Calculated properties

According to r²SCAN, AlLaH₆ (11-20) [R-3m] (2 H termination above LaAlH₂) has a position of filled surface states above the valence band edge of 0.29 eV and an average surface stress (fxx + fyy)/2 (positive in tension) of 0.5 N/m. At the r2SCAN+rVV10 level, the (110) surface of C2H10F10N2Np2 [C2/c] (ending in half a plane of F over F) shows a position of filled surface states above the valence band edge of 0.78 eV and an average surface stress (fxx + fyy)/2 (positive in tension) of 0.8 N/m. According to r²SCAN, TaInSrO₅ (10-2) [C2/c] (O termination above O and SrInTaO) has a position of filled surface states above the valence band edge of 0.37 eV, an unoccupied surface-state depth (Ec − Ess) of 0.78 eV and an average surface stress (fxx + fyy)/2 (positive in tension) of 1.5 N/m. At the r²SCAN level, WSc₂O₆ (110) [P4₂/mnm] (O termination above 2 O) shows a position of filled surface states above the valence band edge of 0.41 eV, an unoccupied surface-state depth (Ec − Ess) of 0.21 eV and an average surface stress (fxx + fyy)/2 (positive in tension) of 0.4 N/m. At the r²SCAN level, kieserite-type ZnSeO₄·H₂O (111) (H termination above H, O, O and O) shows a position of filled surface states above the valence band edge of 0.27 eV and an average surface stress (fxx + fyy)/2 (positive in tension) of 0.6 N/m. According to r²SCAN, AlMgF₅ (110) [Immm] (a half-occupied layer of F termination above F and MgAlF₂) has a position of filled surface states above the valence band edge of 1.09 eV and an average surface stress (fxx + fyy)/2 (positive in tension) of 2.5 N/m. According to r²SCAN, the (10-1) face of dolerophanite (Cu₂O₅S) (O termination above O and Cu) has a position of filled surface states above the valence band edge of 0.15 eV and an average surface stress (fxx + fyy)/2 (positive in tension) of 0.5 N/m. According to r²SCAN, the (100) surface of CaZr(AsO4)2 [I-4m2] (ending in O over O and CaZrAs2O4) has a position of filled surface states above the valence band edge of 0.42 eV, an unoccupied surface-state depth (Ec − Ess) of 0.21 eV and an average surface stress (fxx + fyy)/2 (positive in tension) of 1.6 N/m.